Computed values

Q: What does r2SCAN give for V2NiGa in P4/mmm?
A: The computed E_gap is 0.00 eV.

Task: estimate the HSE06 result for Tl2BeSnF6 in P1.
Answer: computed E_gap 4.12 eV

Task: estimate the HSE06 result for Cl12InSbTl4 in P4/mmm, #123.
Answer: computed E_gap 2.34 eV

Q: What does HSE06 give for Cl6CsFe2 in C2, #5?
A: The computed E_gap is 1.73 eV.

Task: estimate the HSE06 result for Br6K2Na3Tl in C2/m, #12.
Answer: computed E_gap 4.35 eV

Q: What does HSE06 give for K2NiF4-type Ba2RuO4 in I4/mmm?
A: The computed E_gap is 0.00 eV.

Task: estimate the HSE06 result for Cl6K2Rb3Tl in C2/m, #12.
Answer: computed E_gap 5.18 eV

Q: What does HSE06 give for CoCr2SSe3 in Cm, #8?
A: The computed E_gap is 1.48 eV.